DFT-r2SCAN gives Cd₃Se₂S [Cmc2₁] a theoretical density of 5.28 g/cm³, a formation energy with respect to competing phases of 2 meV atom⁻¹ and an E_coh of 2.65 eV per atom.

r2SCAN+rVV10, averaged at 300 K gives ordered Mg₀.₅Cd₀.₅Br₂ [R3̄m] an average effective mass of holes of 3.30 mₑ.

DFT-HSE06 predicts that Y₆UO₁₂ [R3̄] has a HSE06 lattice thermal conductivity along the most conductive direction at 300 K of 5.47 W/m·K.

r2SCAN with independent particles and HSE06's gap, at long wavelengths gives ordered Ge₀.₁₂₅Si₀.₈₇₅ [P4̄3m] (gap: HSE06, wavelength: 589, thickness: 500) a static refractive index in the independent-particle approximation of 3.36 and a long-wavelength birefringence in the independent-particle approximation of 0.000.

DFT-r2SCAN predicts that Nb₃VS₆(0001) [P6₃22] has a WF of 3.9 eV.

DFT-r2SCAN gives Tb₇Cu₃Te₁₂ [P31m] (temperature: 300) a phonon thermal conductivity κph in the direction where it is highest, from the Boltzmann equation with r2SCAN at 300 K of 1.85 W/m·K, a Tr(κL)/3 of the isotopically pure material at 300 K (BTE, r2SCAN functional) of 1.64 W/m·K, a fractional four-phonon contribution to the inverse lifetime of heat-carrying phonons at 300 K from Boltzmann transport theory at the r2SCAN level of 6.1 %, a Λ50 at 300 K (phonon BTE, r2SCAN) of 57.1 nm, a κph,a (300 K, r2SCAN BTE) of 1.85 W/m·K and a r2SCAN lattice thermal conductivity κL in the b direction at 300 K from the phonon Boltzmann equation of 1.85 W/m·K.

DFT-r2SCAN predicts that La₃TlC [Pm3̄m] has an atomic volume of 29 Å³/atom.

DFT-r2SCAN gives MgTa₂N₃(112̄0) [P6₃/mcm] a surface energy σ of 2.4 J/m^2.

DFT-PBEsol gives Ag₆Zn₇ [I4/mmm] an atomic volume of 15 Å³/atom.

full matrix elements in PBEsol, on HSE06's bands predicts that chalcopyrite MgSiAs2 [I-42d] has an electron mobility μe (full matrix elements) of 530 cm²/Vs.

r2SCAN+U predicts that NiWO4 [P2/c] has a r2SCAN+U BTE phonon MFP at 50% thermal conductivity accumulation at 300 K of 38.1 nm and a relative weight of four-phonon processes in the scattering of heat-conducting phonons at 300 K (r2SCAN+U Boltzmann transport) of 3.5 %.

DFT-HSE06 predicts that Zn2Sn2SbAs3 [C2] has a calculated lowest direct bandgap of 0.53 eV.

DFT-r2SCAN predicts that TaRh₂(0 0 1) [Pnma] has a WF of 4.2 eV.

r2SCAN+rVV10 gives NdBr₂Cl(1 0 2̄) [Pm] a surface energy σ of 0.3 J/m^2.

DFT-r2SCAN predicts that V₃Ga₂N [P4₁32] has a bulk modulus of 215 GPa.

DFT-r2SCAN gives the (110) surface of CaBeO2 [I-42d] a surface energy σ of 0.6 J/m^2.

r2SCAN+rVV10 predicts that LaGaTe2 [P21/m] has a net spin moment of 0.0 μB per atom.

r2SCAN+rVV10 gives CsI2F [P4/mmm] (remark: without LO-TO splitting) a highest optical phonon frequency at Γ of 201 cm⁻¹.

DFT-r2SCAN predicts that Hf₂Ni(3 0 1) [I4/mcm] (no spin) has a surface energy σ of 2.2 J/m^2.

DFT-HSE06 predicts that ordered Hf₀.₅Ti₀.₅O₂ [P2₁2₁2] (temperature: 300) has a lattice contribution to the thermal conductivity at 300 K, maximum over all directions (Boltzmann transport, HSE06) of 5.55 W/m·K, an orientation-averaged phonon thermal conductivity at 300 K excluding phonon-isotope scattering (BTE with the HSE06 hybrid functional) of 4.34 W/m·K, a 4ph share of the total scattering rate of heat-carrying phonons at 300 K (HSE06 phonon BTE) of 10.0 %, a phonon MFP at 50% of cumulative κL at 300 K from the HSE06 Boltzmann transport equation of 28.0 nm, a lattice thermal conductivity κa at 300 K (Boltzmann transport, HSE06 hybrid functional) of 4.50 W/m·K and a phononic thermal conductivity κph parallel to the crystallographic b axis at 300 K from the BTE at the HSE06 level of 5.55 W/m·K.

PBE0 predicts that Mg₃SeS₂ [P3̄m1] has an atomic volume of 18 Å³/atom.

DFT-r2SCAN gives Au₂O₃(1 1 1) [Fdd2] (remark: may be polar) a surface energy σ of 0.9 J/m^2.

phonons at Γ and the response to a field (r2SCAN+rVV10) gives Hg₂CdS₃ [Cc] a total (electronic + ionic) dielectric constant passed to AMSET of 17.0 and an effective polar-optical-phonon (POP) energy of 24 meV.

r2SCAN+rVV10 predicts that Cs₆ReAs₄ [P6₃mc] (remark: the magnetic order is undecided) has a net spin moment of 0.0 μB per atom.